orthorhombic Sc₂SeS₂ (space group No. 71) | strained cells' stresses (r2SCAN) | longitudinal modulus, as AMSET was given it 111 GPa
orthorhombic Y₃MnO₇ (space group No. 20) | r2SCAN, with HSE06's ε∞ | static permittivity 18.5